When a neutral Se-on-Te antisite (next to 1 Cd and 5 Pb) in Pb5CdSe3Te3 [P1] (24-atom cell, from the pure elements) is calculated with PBEsol, the ΔE$_{f}$ is -0.27 eV.

When the (11-20) surface of HNiOCl [P6$_{3}$mc, no. 186] (6.6 Å thick film) is calculated with PBEsol, the electron affinity χ is 5.55 eV.

When a (110)-oriented film of Y$_{5}$RuCu$_{4}$ (approximately 7 Å thick) is calculated with PBEsol, the computed E$_{gap}$ is 0.00 eV.

When a neutral Zn-on-Ag antisite (next to 12 Ag, 1 Ca and 1 Zn) in CaAg11Zn [P-1] (26-atom cell) is calculated with AM05, the density of states within about 0.4 eV of the Fermi energy is 0.317 states/eV per atom.

When the neutral carbon vacancy in Hf$_{3}$Ti$_{2}$C$_{2}$N$_{3}$ [R-3m, no. 166] (40-atom cell, chemical potentials of the pure elements) is calculated with GAM (remark: doubtful: it includes the strain energy of another functional's geometry), the ΔE$_{f}$ is 0.12 eV.

We ran PET-OMAD-S (machine-learned potential) on a sheet of HfTa2Se6 [C2/m] (1 layer) (remark: doubtful: it includes the strain energy of another functional's geometry) and found that its formation energy is -0.94 eV per atom.

We ran PBEsol on gold replacing ruthenium in CaRu$_{2}$Zn$_{2}$B [P4/mmm, no. 123] (substitution level 1/8) and found that its density of states within about 0.4 eV of the Fermi energy is 0.511 states/eV per atom.

When IrZn$_{8}$ [I4/mmm, no. 139] is calculated with PET-MAD-S 1.6 (machine-learned potential), the formation energy is -0.10 eV per atom.